Calculated properties

Formula & Space group & System & Theory & Remark & Result \\
\hline
Mn$_{2}$Co$_{3}$Ga & No. 164 & - & r²SCAN & - & max. atomic moment 3.33 Bohr magnetons; magnetisation μ$_{0M}$ 0.71 T; abs((N_↑ − N_↓)/(N_↑ + N_↓)) at E$_{F}$ 36 %; energy change from FM to the most stable non-FM ordering -7 meV per magnetic atom \\
In3Ti8O17 & C2/m & neutral O vacancy, O-rich & r²SCAN & - & defect formation enthalpy ΔH$_{f}$ 4.97 eV \\
Co3Ni4Al4Si14 & R-3m & - & r²SCAN & - & bulk modulus B$_{0}$ 145 GPa \\
BaSn$_{2}$Bi & No. 166 & (20$\bar{2}$5) facet & r2SCAN+rVV10 & - & specific surface energy 0.56 J/m² \\
NdTa2O5N & Pnma & - & HSE06 & 4f levels left out & calculated electronic band gap 3.48 eV \\
Ti$_{2}$CBi$_{2}$ & No. 164 & - & r2SCAN+rVV10 & - & ρ 8.84 g/cc; decomposition energy (negative if stable) -11 meV per atom; E$_{coh}$ 5.09 eV per atom; N(E$_{F}$) 0.47 per eV per atom \\
UHf$_{23}$CO$_{23}$N$_{16}$ & No. 6 & (001) facet & r²SCAN & - & specific surface energy 1.25 J/m² \\
Ni$_{16}$CdGe$_{15}$ & No. 6 & - & r²SCAN & - & formation energy -0.24 eV per atom \\
Cu2SiSe3 & P1 & (1-10) surface & r²SCAN & may be polar & specific surface energy 0.39 J/m² \\
TiNi$_{2}$Si$_{2}$ & No. 139 & - & r²SCAN & - & bulk modulus B$_{0}$ 180 GPa \\
Ti$_{2}$Cu$_{2}$GeSi & No. 31 & - & r²SCAN & - & ρ 6.41 g/cc; decomposition energy (negative if stable) 11 meV per atom; E$_{coh}$ 4.80 eV per atom; N(E$_{F}$) 0.57 per eV per atom \\
Ru4SeS7 & R-3 & - & HSE06 & - & calculated minimum direct band gap 1.90 eV; calculated electronic band gap E$_{g}$ with SOC included 1.57 eV \\
Y8Ru3Pt21 & Fm-3m & - & r²SCAN & - & calculated electronic band gap 0.00 eV \\
CaCdTe$_{2}$ & No. 166 & - & r2SCAN+rVV10 & - & ρ 4.09 g/cc; decomposition energy (negative if stable) 314 meV per atom; E$_{coh}$ 3.05 eV per atom \\
La$_{3}$Ga$_{14}$Pb$_{2}$ & No. 139 & - & r²SCAN & - & cell volume per atom 22.1 Å³ per atom \\
Be$_{9}$Zn$_{3}$As$_{4}$Te$_{6}$ & No. 21 & gap: HSE06, wavelength: 589, thickness: 500 & r2SCAN with independent particles and HSE06's gap, where absorption reaches 1 per μm & 0.56 eV above the gap & absorption onset (α = 1 μm⁻¹) 2.00 eV \\
PtMo$_{15}$O$_{47}$ & No. 1 & - & r²SCAN & - & ρ 4.60 g/cc; decomposition energy (negative if stable) 42 meV per atom; E$_{coh}$ 5.51 eV per atom \\
Ba$_{2}$LaV$_{2}$O$_{7}$ & No. 139 & - & r²SCAN & - & max. atomic moment 1.20 Bohr magnetons; magnetisation μ$_{0M}$ 0.00 T; energy change from FM to the most stable non-FM ordering -11 meV per magnetic atom \\
AsON & No. 31 & - & r2SCAN+rVV10 & - & ρ 5.64 g/cc; decomposition energy (negative if stable) 494 meV per atom; E$_{coh}$ 3.81 eV per atom \\
La11CuNb4O28 & P1 & - & r²SCAN & - & cell volume per atom 14.7 Å³ per atom \\
Ba$_{16}$CuAl$_{6}$TaSb$_{8}$S$_{40}$ & No. 8 & - & HSEsol & - & formation energy -1.51 eV per atom \\
Li$_{2}$Al$_{2}$GeTe$_{6}$ & No. 122 & - & r2SCAN+rVV10 & - & shear modulus μ 12 GPa; Young's modulus E 33 GPa \\
Ba7Sr16CaFe16N32 & P1 & - & HSE06 & - & calculated electronic band gap 1.83 eV \\
Mg$_{2}$ZrRh$_{2}$ & No. 139 & - & r²SCAN & - & net spin moment 0.00 μ_B/atom \\